Calculated properties

| Compound | Symmetry | Case | Functional | Remark | Result |
|---|---|---|---|---|---|
| SnFCl | P4/nmm | - | SevenNet-l3i5 (machine-learned potential) | - | lowest optical phonon frequency at Γ (imaginary shown as negative) -104.0 cm-1 |
| Sc3AlN4 | Cmmm | - | DFT-LDA | - | lowest optical phonon frequency at Γ (imaginary shown as negative) 175.4 cm-1 |
| GeFe2O4 | I-42m | - | PET-OMat-S (machine-learned potential) | not the ground state; doubtful: it relaxed to a cell whose proportions differ from the given one's by over 8% | lowest optical phonon frequency at Γ (imaginary shown as negative) 116.7 cm-1 |
| alpha-NiS | P63/mmc | - | SevenNet-l3i5 (machine-learned potential) | - | lowest optical phonon frequency at Γ (imaginary shown as negative) 98.54 cm-1 |
| orthorhombic Cu3Rh | Cmme, #67 | - | PET-OMat-S (machine-learned potential) | - | lowest optical phonon frequency at Γ (imaginary shown as negative) -87.02 cm-1 |
| w-aluminium nitride | - | using the GaN cell parameters | PET-OMat-S+D3(BJ) (machine-learned potential) | - | lowest optical phonon frequency at Γ (imaginary shown as negative) 236.6 cm-1 |
| tetragonal strontium magnesium molybdenum oxide | - | ε = +2.4% along [100], all other strain components zero | GGA-PBEsol | - | lowest optical phonon frequency at Γ (imaginary shown as negative) -57.13 cm-1 |
| orthorhombic Nb2TaC3 | Immm, #71 | +2% biaxial strain parallel to (001), zero out-of-plane strain | r²SCAN | - | lowest optical phonon frequency at Γ (imaginary shown as negative) 112.9 cm-1 |
| hexagonal zinc telluride | P6_3mc, #186 | - | PET-OMat-S+D3(BJ) (machine-learned potential) | - | lowest optical phonon frequency at Γ (imaginary shown as negative) 32.12 cm-1 |
| Ge3Si5 | P3m1 | -0.5% biaxial strain in the (0001) plane | GGA-PBEsol | - | lowest optical phonon frequency at Γ (imaginary shown as negative) 60.98 cm-1 |
| K2TaBiO6 | Fm-3m | - | GGA-PBEsol | - | lowest optical phonon frequency at Γ (imaginary shown as negative) 68.19 cm-1; birefringence Δn (ne − no) 0.000 |
| cubic Ir2CuP2I2 | F-43m, #216 | - | MACE-MPA-0 (machine-learned potential) | - | lowest optical phonon frequency at Γ (imaginary shown as negative) -26.38 cm-1 |
| antiperovskite SnCa3O | - | shear strain of +6.75% between the [001] and [110] directions | GGA-PBEsol | - | lowest optical phonon frequency at Γ (imaginary shown as negative) 94.68 cm-1 |
| CdI2-type stannic selenide | - | shear strain of +4.5% between the [1-100] and [11-20] directions | PBE+D3 | - | lowest optical phonon frequency at Γ (imaginary shown as negative) 117.5 cm-1 |
| cupric telluride | - | two-dimensional crystal | GGA-PBEsol | - | lowest optical phonon frequency at Γ (imaginary shown as negative) 68.58 cm-1 |
| monoclinic cadmium metastannate | Cm, #8 | - | SevenNet-0 (machine-learned potential) | - | lowest optical phonon frequency at Γ (imaginary shown as negative) 41.40 cm-1 |